First-principles data

Q: What does r²SCAN give for the extrinsic SF on (111) in Au (gold) (Fm-3m) (remark: rough)?
A: The expansion normal to the fault is 0.04 Å.

Q: What does transition-state theory on rev-vdW-DF2//r2SCAN+rVV10 give for the reaction [C4H9S]* + Ru(tmm)(CO)3 → [C4H9S]Ru(tmm)(CO)2* + CO (Ru(tmm)(CO)3 = tricarbonyl(trimethylenemethane)ruthenium) at a full inhibitor layer of butanethiol (bound by BuSH → C4H9S* + ½ H2; 5.6 per nm²) on TiN(100) (clean surface) (lateral cell area 1.78 nm², under 10 Pa of gas) (remark: not checked against measurements; from a constrained structure, not a true saddle; its electronic state is in doubt; the final products' energy is unknown; the reference layer relaxed to a lower form; with estimated vibrations)?
A: The log10 of the net rate per site in s⁻¹, ignoring competing reactions (150 °C) is -62.9, the log10 of the net rate per site in s⁻¹, ignoring competing reactions (250 °C) is -51.4 and the log10 of the net rate per site in s⁻¹, ignoring competing reactions (350 °C) is -43.5.

Task: estimate the ωB97M-V result for the gas-phase reaction Co(acac)3 + H2O → Co(OH)(acac)2 + Hacac (acac: acetylacetonato).
Answer: magnitude of the transition state's imaginary frequency 801 cm-1, O-H distance in the transition state (breaking bond) 1.296 Å, Co-O distance in the transition state (breaking bond) 2.033 Å, O-H distance in the transition state (forming bond) 1.146 Å and Co-O distance in the transition state (forming bond) 1.896 Å

Task: estimate the PBEsol result for a Ca(Si) center in zincblende Ge₀.₅Si₀.₅ (F-43m) (ordered structure, charge state -2, off-center Ca) (remark: from a small supercell, whose images affect the defect strongly).
Answer: distance from Ca to Ge (the 3 nearest Ge among the neighbors of Ca and of its starting site) 2.81 Å, distance from Ca to Ge (the 4th nearest Ge among the neighbors of Ca and of its starting site) 2.84 Å and distance from Ca to Si (the 3 nearest Si among the neighbors of Ca and of its starting site) 3.19 Å